First-principles data

Task: estimate the r2SCAN+U result for SrCo2(AsO4)2 (R-3).
Answer: mean phonon frequency (Sr) 78 cm-1, mean phonon frequency (Co) 213 cm-1, mean phonon frequency (As) 329 cm-1 and mean phonon frequency (O) 453 cm-1

Q: What does r2SCAN+U give for CuCoGaF6 (P-31c)?
A: The mean phonon frequency (Cu) is 99 cm-1, the mean phonon frequency (Co) is 210 cm-1, the mean phonon frequency (Ga) is 248 cm-1 and the mean phonon frequency (F) is 298 cm-1.

Task: estimate the r²SCAN result for MoFeGe (F-43m, cubic).
Answer: mean phonon frequency (Mo) 208 cm-1, mean phonon frequency (Fe) 278 cm-1 and mean phonon frequency (Ge) 207 cm-1

Q: What does r²SCAN give for Ca3Al3NbSi2O14 (P321)?
A: The mean phonon frequency (Ca) is 193 cm-1, the mean phonon frequency (Al) is 457 cm-1, the mean phonon frequency (Nb) is 255 cm-1, the mean phonon frequency (Si) is 593 cm-1 and the mean phonon frequency (O) is 486 cm-1.

Q: What does r²SCAN give for Hf5Ge3 (P6_3/mcm, hexagonal)?
A: The mean phonon frequency (Hf) is 123 cm-1 and the mean phonon frequency (Ge) is 190 cm-1.

Q: What does r²SCAN give for AgCu3F6 (C2/m, monoclinic)?
A: The mean phonon frequency (Ag) is 74 cm-1, the mean phonon frequency (Cu) is 182 cm-1 and the mean phonon frequency (F) is 247 cm-1.

Q: What does r²SCAN give for Zr3O3N2 (Cm, monoclinic)?
A: The mean phonon frequency (Zr) is 226 cm-1, the mean phonon frequency (O) is 415 cm-1 and the mean phonon frequency (N) is 536 cm-1.

Task: estimate the r2SCAN+rVV10 result for Zr2TiS6 (C2/m, monoclinic).
Answer: mean phonon frequency (Zr) 154 cm-1, mean phonon frequency (Ti) 182 cm-1 and mean phonon frequency (S) 251 cm-1

Q: What does r2SCAN+rVV10 give for MgHgTe2 (P3m1, trigonal)?
A: The mean phonon frequency (Mg) is 225 cm-1, the mean phonon frequency (Hg) is 58 cm-1 and the mean phonon frequency (Te) is 101 cm-1.

Q: What does r²SCAN give for Mo5B2P (I4/mcm, tetragonal)?
A: The mean phonon frequency (Mo) is 181 cm-1, the mean phonon frequency (B) is 529 cm-1 and the mean phonon frequency (P) is 315 cm-1.

Q: What does r²SCAN give for MgSe2 (Pnnm, orthorhombic)?
A: The mean phonon frequency (Mg) is 220 cm-1 and the mean phonon frequency (Se) is 142 cm-1.

Q: What does r²SCAN give for YZnSn2 (P4/nmm)?
A: The mean phonon frequency (Y) is 133 cm-1, the mean phonon frequency (Zn) is 115 cm-1 and the mean phonon frequency (Sn) is 102 cm-1.

Q: What does r²SCAN give for LaRh2O6 (P-31m, trigonal)?
A: The mean phonon frequency is 344 cm-1, the Debye temperature of the mean phonon frequency is 659 K, the widest phonon gap is 42 cm-1, the zero point energy is 63.9 meV/atom and the isochoric specific heat at 298 K is 0.395 J/(g K).

Task: estimate the r²SCAN result for Zr4Fe4Si7 (I4/mmm).
Answer: mean phonon frequency (Zr) 184 cm-1, mean phonon frequency (Fe) 240 cm-1 and mean phonon frequency (Si) 300 cm-1

Q: What does r2SCAN+rVV10 give for silver indium ditelluride (P-4m2, tetragonal)?
A: The mean phonon frequency (Ag) is 80 cm-1, the mean phonon frequency (In) is 113 cm-1 and the mean phonon frequency (Te) is 107 cm-1.

Task: estimate the r²SCAN result for Pt5TlSi (P4/mmm, tetragonal).
Answer: mean phonon frequency (Pt) 103 cm-1, mean phonon frequency (Tl) 97 cm-1 and mean phonon frequency (Si) 332 cm-1

Task: estimate the r²SCAN result for LaCuSe2 (P21/c).
Answer: mean phonon frequency (La) 107 cm-1, mean phonon frequency (Cu) 103 cm-1 and mean phonon frequency (Se) 139 cm-1

Q: What does r²SCAN give for YbB2O4 (Pbcn)?
A: The mean phonon frequency (Yb) is 91 cm-1, the mean phonon frequency (B) is 893 cm-1 and the mean phonon frequency (O) is 514 cm-1.

Q: What does r²SCAN give for RuNbO4 (I41md)?
A: The mean phonon frequency (Ru) is 246 cm-1, the mean phonon frequency (Nb) is 217 cm-1 and the mean phonon frequency (O) is 457 cm-1.

Q: What does r²SCAN give for lithium metaantimonate (Pnna, orthorhombic)?
A: The mean phonon frequency (Li) is 340 cm-1, the mean phonon frequency (Sb) is 241 cm-1 and the mean phonon frequency (O) is 471 cm-1.

Task: estimate the r²SCAN result for Ruddlesden–Popper LiLaTiO4.
Answer: mean phonon frequency (Li) 377 cm-1, mean phonon frequency (La) 140 cm-1, mean phonon frequency (Ti) 347 cm-1 and mean phonon frequency (O) 397 cm-1

Task: estimate the r2SCAN+U result for CuFeV2O7 (C2).
Answer: mean phonon frequency (Cu) 114 cm-1, mean phonon frequency (Fe) 226 cm-1, mean phonon frequency (V) 390 cm-1 and mean phonon frequency (O) 415 cm-1

Task: estimate the r2SCAN+U result for La2MgNiO6 (R-3, rhombohedral).
Answer: mean phonon frequency (La) 130 cm-1, mean phonon frequency (Mg) 365 cm-1, mean phonon frequency (Ni) 376 cm-1 and mean phonon frequency (O) 410 cm-1

Task: estimate the r²SCAN result for Er2OS2 (P2_1/c, monoclinic).
Answer: mean phonon frequency (Er) 121 cm-1, mean phonon frequency (O) 431 cm-1 and mean phonon frequency (S) 240 cm-1